DFT results

According to r2SCAN+rVV10, the band of the Si-O stretch of OH bonded to Si (mixed with the bend of OH bonded to Si; motion of the slab's own bonds; 6 modes per cell) at the reacting site before the step O-H* + SiMe2(NMe2)2 → O-SiMe(NMe2)2* + CH4 on α-cristobalite SiO2(101) with 4.9 single silanols per nm² (1.6 nm² cell) (remark: such values missed their lab check in r2SCAN+rVV10) has a harmonic wavenumber (intensity-weighted mean) of 916 cm-1 and a harmonic wavenumber with D in place of H of 879 cm-1.